Simulation summary

Formula, Case, Theory, Remark, Result
amorphous SiO₂ with 4.1 OH/nm², "reaction O-H* + SiMe3(NMe2) → O-SiMe3* + HNMe2 (first ligand exchange), 1.45 nm² supercell", ωB97M-V//r2SCAN+rVV10, r2SCAN+rVV10 missed its lab check on barriers; a barrierless path may exist; a higher saddle may lie on the way; one patch of a glass that a learned potential made; the saddle covers only a later part of the step; the saddle covers only part of the step, reverse barrier from the adsorbed products 0.86 eV
fluorine-passivated Si(100)-2×1 surface with one fluorine atom on each dimer atom, "etch step ClF(g) → Cl (on the site's own Si) + F (on a further Si and a further Si), with the surface's Si-Si parted (the first reaction of ClF near the Si-Si dimer bond of (*Si)2(*SiF)SiF), cell area 1.18 nm²", HSE06-D3(BJ)//r2SCAN+rVV10, r2SCAN+rVV10 missed its lab check on barriers; another bond may react more easily, activation energy of the reverse reaction 4.06 eV
near-interfacial In DB backed by one O and two P in the Al₂O₃/InP(001) heterostructure (In-terminated substrate), "0.4 Å into the InP from interface 2, the lower cation-terminated (001) face of InP against Al2O3, total charge 0, reaction: In-H + H′2 → In-H′ + HH′", DFT-r2SCAN, one path at one site in one model; the products have a lower arrangement; not checked against measurements, activation energy of the reverse reaction 0.41 eV; ΔE = E_final − E_initial 0.23 eV
hydrogen-passivated Ge(100)-2×1 surface with one hydrogen atom on each dimer atom, "etch step (*Ge)GeH3 + *Ge-H → *Ge + *Ge + GeH4(g) (GeH4 leaving, with a neighbour's H; once the site has reacted with 2 H2), cell area 1.28 nm²", r2SCAN+rVV10, this method missed its lab check on barriers; may include the relief of strain in an etched pit, reverse barrier from the adsorbed products 0.40 eV
otherwise H-covered Si(110), "reaction PH2* + H* → PH* + H2(g) (elimination from an adsorbed fragment; the group's H leaves with the other site's H) at two bonded surface atoms (Ge-PH2 and Ge-H), 1.25 nm² cell", rev-vdW-DF2//r2SCAN+rVV10, not checked against measurements; its electronic state is in doubt; the path's product lies well above the lowest, reverse barrier from the adsorbed products -0.06 eV
silicon dangling bond back-bonded to three silicon atoms near the interface of SiO₂ with Si(001), "0.7 Å into the Si from interface 2, total charge 0, reaction: Si-H → bare Si + H in a nearby bond", HISS, one path at one site in one model; the products have a lower arrangement; the same calculation in HSE06 missed its lab check, activation energy of the reverse reaction 0.38 eV; ΔE = E_final − E_initial 2.20 eV
a regular O atom near the interface of SiO2 on 4H-SiC(1-100), "2.0 Å into the amorphous SiO2 from interface 1, total charge +1, reaction: among the atoms of H in a bond of the channel, a step that breaks C-H and forms O-H", DFT-r2SCAN, one path at one site in one model; a more direct path may be much lower; the products have a lower arrangement; not checked against measurements, activation energy of the reverse reaction 1.42 eV
bare Ir(111) facet, "reaction F* + SiMe3* → SiMe3F (ligand's removal by a reducing agent's fragment; following SiMe3F → SiMe3* + F*; the grafted Si is bonded to one Ir of the surface), 1.02 nm² supercell", rev-vdW-DF2//r2SCAN+rVV10, not checked against measurements; other bonds change too, reverse barrier from the adsorbed products 1.10 eV